Simulation summary

| Compound | Symmetry | Method | Largest long-lived d-shell local moment in the paramagnetic state [μ_B] | Largest instantaneous d-electron local moment [μ_B] | m*/m_band |
|---|---|---|---|---|---|
| V4CuRe3As4 | I4mm | PBEsol+DMFT | 0.170 | 1.811 | 1.162 |